Calculated properties

DFT-LDA predicts that polar o-ZrO2 with 6.25% of the cations replaced by La and 1.56% of the O sites left vacant as compensation ((111) film at -2% biaxial strain, one quasi-random Zr30La2O63 cell, single domain, axis 1 the long one and 3 along the polarization as counted from fluorite) (remark: not checked against measurements) has a piezoelectric constant e33 of -2.29 C/m², a piezoelectric constant e31 of -0.29 C/m², a piezoelectric constant e32 of -2.18 C/m², a piezoelectric constant e15 of 0.17 C/m² and a piezoelectric constant e24 of 0.84 C/m². GGA-PBEsol predicts that Y-doped wurtzite Al0.83Sc0.17N with Y on 12.5% of cation sites (stress-free, one quasi-random Al34Sc8Y6N48 cell, single domain) (remark: not checked against measurements) has a piezoelectric constant e33 of 2.41 C/m², a piezoelectric constant e31 of -0.77 C/m², a piezoelectric constant e15 of -0.32 C/m² and a piezoelectric constant e31,f of a clamped film of -2.21 C/m². r2SCAN+rVV10 predicts that La-doped wurtzite GaN with La on 33.3% of cation sites (stress-free, one quasi-random Ga32La16N48 cell, single domain) (remark: not checked against measurements) has a piezoelectric constant e33 of 1.05 C/m², a piezoelectric constant e31 of -1.02 C/m², a piezoelectric constant e15 of -0.76 C/m² and a piezoelectric constant e31,f of a clamped film of -1.52 C/m². DFT-LDA gives wurtzite-type GaN with calcium substituted on 8.33% and tantalum on 4.17% of the cation sites (stress-free, one quasi-random Ga42Ca4Ta2N48 cell, single domain) (remark: not checked against measurements) a piezoelectric constant e33 of 1.04 C/m², a piezoelectric constant e31 of -0.47 C/m², a piezoelectric constant e15 of -0.32 C/m² and a piezoelectric constant e31,f of a clamped film of -0.84 C/m².